DFT results

| Crystal | Symmetry | Theory | Compression modulus [GPa] |
|---|---|---|---|
| B$_2$CoFe$_2$Ni | No. 42 | PET-OMat-S (machine-learned potential) | 229 |
| Al$_4$Cd | No. 166 | DFT-PBE | 64 |
| GaIn$_2$Te$_3$ | No. 164 | MACE-MPA-0 (machine-learned potential) | 38 |
| GaInS$_3$ | No. 161 | PET-OMat-S (machine-learned potential) | 67 |